[vdW-DF2] EtCOOH adsorbed on bare NiAl(110), molecularly adsorbed at 1.08 per nm²: shortest bond from adsorbate O to surface Al = 2.00 Å
[ωB97M-V//r2SCAN+rVV10] fluorinated monoclinic ZrO2(-111), with 18.0 F per nm², ligand transfer F* + GeCl4 → Cl* + GeFCl3, which hands Cl to a top Zr atom (originally bonded to 5 F and 3 O), 1.33 nm² cell (remark: not checked against measurements; the starting site has a lower form; the surface is metastable, as it has a lower form): adsorption energy before reaction (negative if bound) = -0.52 eV, reaction energy (from the separated reactants to the separated products) = 0.50 eV, reaction energy (from the separated reactants to the adsorbed products, before desorption) = 0.18 eV, desorption energy of the gaseous product = 0.31 eV